Simulation summary

Q: What does optB88-vdW on rev-vdW-DF2 geometries give for an ordered monolayer of the phosphonic acid C11H26NO3P (R-PO(OH)2 → RPO3H* + H*, R = 11-aminoundecyl, H* on a surface anion) on bare anatase TiO2(101) (3.45 molecules per nm², 2 per cell) (remark: this kind of calculation missed its lab check; such changes were mostly too negative)?
A: The vacuum level shift ΔE_vac on coating, excluding band bending is -1.25 eV.

Q: What does BEEF-vdW on rev-vdW-DF2 geometries give for an ordered monolayer of the phosphonic acid C7H9O3P (R-PO(OH)2 → RPO3H* + H*, R = benzyl, H* on a surface anion) on bare AlN(10-10) (2.59 molecules per nm², 2 per cell) (remark: this kind of calculation missed its lab check; such changes were mostly too negative; protons moved, so the layer isn't quite the equation's product)?
A: The vacuum level shift ΔE_vac on coating, excluding band bending is 0.61 eV.